gaseous MgBr(NH2), name: amidobromomagnesium | G0W0@ωB97X-D3(BJ)//ωB97X-D3(BJ) | binding energy of occupied level 1 (counted from the highest, with levels of like energy grouped): 9.3 eV
gaseous Hf(NMe2)3(OEt), name: tris(dimethylamido)(ethoxo)hafnium | G0W0@ωB97X-D3(BJ)//ωB97X-D3(BJ) (remark: not checked against measurements) | binding energy of occupied level 1 (counted from the highest, with levels of like energy grouped): 8.0 eV | binding energy of occupied level 2 (counted from the highest, with levels of like energy grouped): 8.2 eV | binding energy of occupied level 3 (counted from the highest, with levels of like energy grouped): 10.1 eV | binding energy of occupied level 4 (counted from the highest, with levels of like energy grouped): 11.1 eV | binding energy of occupied level 5 (counted from the highest, with levels of like energy grouped): 12.8 eV | binding energy of occupied level 6 (counted from the highest, with levels of like energy grouped): 13.2 eV
gaseous GaH(PH3), name: hydrido(phosphine)gallium | G0W0@ωB97X-D3(BJ)//ωB97X-D3(BJ) | binding energy of occupied level 1 (counted from the highest, with levels of like energy grouped): 7.7 eV
gaseous ZnH(NMe2), name: (dimethylamido)hydridozinc | G0W0@ωB97X-D3(BJ)//ωB97X-D3(BJ) | binding energy of occupied level 1 (counted from the highest, with levels of like energy grouped): 8.0 eV
gaseous WCl5(PMe3), name: pentachloro(trimethylphosphine)tungsten | G0W0@ωB97X-D3(BJ)//ωB97X-D3(BJ) (remark: not checked against measurements) | binding energy of occupied level 1 (counted from the highest, with levels of like energy grouped): 8.0 eV | binding energy of occupied level 2 (counted from the highest, with levels of like energy grouped): 10.0 eV | binding energy of occupied level 3 (counted from the highest, with levels of like energy grouped): 10.5 eV | binding energy of occupied level 4 (counted from the highest, with levels of like energy grouped): 10.8 eV | binding energy of occupied level 5 (counted from the highest, with levels of like energy grouped): 11.1 eV | binding energy of occupied level 6 (counted from the highest, with levels of like energy grouped): 11.3 eV
gaseous HfMe2, name: dimethylhafnium | G0W0@ωB97X-D3(BJ)//ωB97X-D3(BJ) (remark: not checked against measurements; the spin-orbit correction may lower a closed shell slightly too much) | binding energy of occupied level 1 (counted from the highest, with levels of like energy grouped): 6.5 eV | binding energy of occupied level 2 (counted from the highest, with levels of like energy grouped): 9.6 eV | binding energy of occupied level 3 (counted from the highest, with levels of like energy grouped): 10.6 eV | binding energy of occupied level 4 (counted from the highest, with levels of like energy grouped): 13.9 eV | binding energy of occupied level 5 (counted from the highest, with levels of like energy grouped): 21.6 eV
gaseous AsF, name: arsenic monofluoride | G0W0@ωB97X-D3(BJ)//ωB97X-D3(BJ) (remark: not checked against measurements) | binding energy of occupied level 1 (counted from the highest, with levels of like energy grouped): 9.5 eV | binding energy of occupied level 2 (counted from the highest, with levels of like energy grouped): 14.2 eV | binding energy of occupied level 3 (counted from the highest, with levels of like energy grouped): 15.0 eV | binding energy of occupied level 4 (counted from the highest, with levels of like energy grouped): 15.3 eV | binding energy of occupied level 5 (counted from the highest, with levels of like energy grouped): 15.7 eV | binding energy of occupied level 6 (counted from the highest, with levels of like energy grouped): 19.1 eV
gaseous GeCl(OEt), name: chloro(ethoxo)germanium | G0W0@ωB97X-D3(BJ)//ωB97X-D3(BJ) | binding energy of occupied level 1 (counted from the highest, with levels of like energy grouped): 10.3 eV | binding energy of occupied level 2 (counted from the highest, with levels of like energy grouped): 11.0 eV | binding energy of occupied level 3 (counted from the highest, with levels of like energy grouped): 11.3 eV | binding energy of occupied level 4 (counted from the highest, with levels of like energy grouped): 11.7 eV | binding energy of occupied level 5 (counted from the highest, with levels of like energy grouped): 11.9 eV | binding energy of occupied level 6 (counted from the highest, with levels of like energy grouped): 13.7 eV
gaseous Mn(CO), name: carbonylmanganese | G0W0@ωB97X-D3(BJ)//ωB97X-D3(BJ) (remark: not checked against measurements) | binding energy of occupied level 1 (counted from the highest, with levels of like energy grouped): 7.0 eV | binding energy of occupied level 2 (counted from the highest, with levels of like energy grouped): 8.2 eV | binding energy of occupied level 3 (counted from the highest, with levels of like energy grouped): 13.6 eV | binding energy of occupied level 4 (counted from the highest, with levels of like energy grouped): 14.1 eV | binding energy of occupied level 5 (counted from the highest, with levels of like energy grouped): 17.0 eV | binding energy of occupied level 6 (counted from the highest, with levels of like energy grouped): 19.9 eV
gaseous GaH2Ph, name: dihydrido(phenyl)gallium | G0W0@ωB97X-D3(BJ)//ωB97X-D3(BJ) | binding energy of occupied level 1 (counted from the highest, with levels of like energy grouped): 9.3 eV
gaseous YCl3(NMe3), name: trichloro(trimethylamine)yttrium | G0W0@ωB97X-D3(BJ)//ωB97X-D3(BJ) (remark: not checked against measurements) | binding energy of occupied level 1 (counted from the highest, with levels of like energy grouped): 11.2 eV | binding energy of occupied level 2 (counted from the highest, with levels of like energy grouped): 11.4 eV | binding energy of occupied level 3 (counted from the highest, with levels of like energy grouped): 11.6 eV | binding energy of occupied level 4 (counted from the highest, with levels of like energy grouped): 11.8 eV | binding energy of occupied level 5 (counted from the highest, with levels of like energy grouped): 12.2 eV | binding energy of occupied level 6 (counted from the highest, with levels of like energy grouped): 14.4 eV
gaseous TaCl4(NSi2H6), name: tetrachloro(disilylamido)tantalum | G0W0@ωB97X-D3(BJ)//ωB97X-D3(BJ) (remark: not checked against measurements) | binding energy of occupied level 1 (counted from the highest, with levels of like energy grouped): 10.9 eV | binding energy of occupied level 2 (counted from the highest, with levels of like energy grouped): 10.9 eV | binding energy of occupied level 3 (counted from the highest, with levels of like energy grouped): 11.5 eV | binding energy of occupied level 4 (counted from the highest, with levels of like energy grouped): 12.2 eV | binding energy of occupied level 5 (counted from the highest, with levels of like energy grouped): 12.3 eV | binding energy of occupied level 6 (counted from the highest, with levels of like energy grouped): 12.8 eV
gaseous Y(allyl)3, name: tris(allyl)yttrium | G0W0@ωB97X-D3(BJ)//ωB97X-D3(BJ) (remark: not checked against measurements) | binding energy of occupied level 1 (counted from the highest, with levels of like energy grouped): 7.5 eV | binding energy of occupied level 2 (counted from the highest, with levels of like energy grouped): 7.9 eV | binding energy of occupied level 3 (counted from the highest, with levels of like energy grouped): 11.0 eV | binding energy of occupied level 4 (counted from the highest, with levels of like energy grouped): 11.8 eV | binding energy of occupied level 5 (counted from the highest, with levels of like energy grouped): 12.8 eV | binding energy of occupied level 6 (counted from the highest, with levels of like energy grouped): 13.2 eV
gaseous BMe2(OiPr), name: isopropoxydimethylborane | G0W0@ωB97X-D3(BJ)//ωB97X-D3(BJ) | binding energy of occupied level 1 (counted from the highest, with levels of like energy grouped): 10.5 eV | binding energy of occupied level 2 (counted from the highest, with levels of like energy grouped): 11.1 eV | binding energy of occupied level 3 (counted from the highest, with levels of like energy grouped): 11.9 eV | binding energy of occupied level 4 (counted from the highest, with levels of like energy grouped): 13.0 eV | binding energy of occupied level 5 (counted from the highest, with levels of like energy grouped): 13.6 eV | binding energy of occupied level 6 (counted from the highest, with levels of like energy grouped): 14.1 eV
gaseous InH(OH)2, name: hydridodihydroxoindium | G0W0@ωB97X-D3(BJ)//ωB97X-D3(BJ) | binding energy of occupied level 1 (counted from the highest, with levels of like energy grouped): 11.0 eV
gaseous Ge(OH)(OiPr), name: hydroxo(isopropoxo)germanium | G0W0@ωB97X-D3(BJ)//ωB97X-D3(BJ) | binding energy of occupied level 1 (counted from the highest, with levels of like energy grouped): 9.9 eV | binding energy of occupied level 2 (counted from the highest, with levels of like energy grouped): 10.5 eV | binding energy of occupied level 3 (counted from the highest, with levels of like energy grouped): 11.7 eV | binding energy of occupied level 4 (counted from the highest, with levels of like energy grouped): 12.1 eV | binding energy of occupied level 5 (counted from the highest, with levels of like energy grouped): 12.5 eV | binding energy of occupied level 6 (counted from the highest, with levels of like energy grouped): 13.0 eV
gaseous InMe2(hfac), name: (hexafluoroacetylacetonato)dimethylindium | G0W0@ωB97X-D3(BJ)//ωB97X-D3(BJ) | binding energy of occupied level 1 (counted from the highest, with levels of like energy grouped): 9.6 eV
gaseous SiMe2(NH2), name: amidodimethylsilicon | G0W0@ωB97X-D3(BJ)//ωB97X-D3(BJ) (remark: not checked against measurements) | binding energy of occupied level 1 (counted from the highest, with levels of like energy grouped): 7.1 eV | binding energy of occupied level 2 (counted from the highest, with levels of like energy grouped): 10.2 eV | binding energy of occupied level 3 (counted from the highest, with levels of like energy grouped): 10.9 eV | binding energy of occupied level 4 (counted from the highest, with levels of like energy grouped): 10.9 eV | binding energy of occupied level 5 (counted from the highest, with levels of like energy grouped): 11.2 eV | binding energy of occupied level 6 (counted from the highest, with levels of like energy grouped): 12.4 eV
gaseous GaH2Br, name: bromodihydridogallium | G0W0@ωB97X-D3(BJ)//ωB97X-D3(BJ) | binding energy of occupied level 1 (counted from the highest, with levels of like energy grouped): 10.5 eV
gaseous GeH2I, name: iodogermyl radical | G0W0@ωB97X-D3(BJ)//ωB97X-D3(BJ) (remark: not checked against measurements) | binding energy of occupied level 1 (counted from the highest, with levels of like energy grouped): 8.6 eV | binding energy of occupied level 2 (counted from the highest, with levels of like energy grouped): 10.0 eV | binding energy of occupied level 3 (counted from the highest, with levels of like energy grouped): 10.6 eV | binding energy of occupied level 4 (counted from the highest, with levels of like energy grouped): 11.6 eV | binding energy of occupied level 5 (counted from the highest, with levels of like energy grouped): 12.0 eV | binding energy of occupied level 6 (counted from the highest, with levels of like energy grouped): 12.8 eV
gaseous SnMe(CF3), name: methyl(trifluoromethyl)tin | G0W0@ωB97X-D3(BJ)//ωB97X-D3(BJ) | binding energy of occupied level 1 (counted from the highest, with levels of like energy grouped): 9.1 eV
gaseous Ru(CO)4(PF3), name: tetracarbonyl(trifluorophosphine)ruthenium | G0W0@ωB97X-D3(BJ)//ωB97X-D3(BJ) (remark: not checked against measurements) | binding energy of occupied level 1 (counted from the highest, with levels of like energy grouped): 8.4 eV | binding energy of occupied level 2 (counted from the highest, with levels of like energy grouped): 8.9 eV | binding energy of occupied level 3 (counted from the highest, with levels of like energy grouped): 10.6 eV | binding energy of occupied level 4 (counted from the highest, with levels of like energy grouped): 13.5 eV | binding energy of occupied level 5 (counted from the highest, with levels of like energy grouped): 14.8 eV | binding energy of occupied level 6 (counted from the highest, with levels of like energy grouped): 15.7 eV
gaseous InMe2(nPr), name: dimethyl(propyl)indium | G0W0@ωB97X-D3(BJ)//ωB97X-D3(BJ) | binding energy of occupied level 1 (counted from the highest, with levels of like energy grouped): 8.8 eV
gaseous W(CO)4(thf), name: tetracarbonyl(tetrahydrofuran)tungsten | G0W0@ωB97X-D3(BJ)//ωB97X-D3(BJ) (remark: not checked against measurements) | binding energy of occupied level 1 (counted from the highest, with levels of like energy grouped): 7.1 eV | binding energy of occupied level 2 (counted from the highest, with levels of like energy grouped): 7.4 eV | binding energy of occupied level 3 (counted from the highest, with levels of like energy grouped): 12.0 eV | binding energy of occupied level 4 (counted from the highest, with levels of like energy grouped): 13.0 eV | binding energy of occupied level 5 (counted from the highest, with levels of like energy grouped): 13.4 eV | binding energy of occupied level 6 (counted from the highest, with levels of like energy grouped): 13.6 eV